single Co adatom on Bi-substituted Cu(111) (Bi in 1/4 of the top layer)
functional: transition-state theory on PBEsol with r²SCAN+rVV10's prefactor
remark: not checked against measurements; the added element's arrangement is assumed; the prefactor is assumed, and may be tenfold off
per-path rate constant for adatom exchange with a surface atom at 25 °C: 0.11 s⁻¹
per-path rate constant for adatom exchange with a surface atom at 100 °C: 54 s⁻¹
per-path rate constant for adatom exchange with a surface atom at 250 °C: 62000 s⁻¹
per-path rate constant for adatom exchange with a surface atom at 400 °C: 3.1e+06 s⁻¹